B<sub>5</sub>C<sub>3</sub>Hf<sub>8</sub> (I4/mmm, tetragonal)
functional: r²SCAN
remark: doubtful
HfC–HfB mixing energy (Fm-3m endmembers as reference): 23.70 meV/atom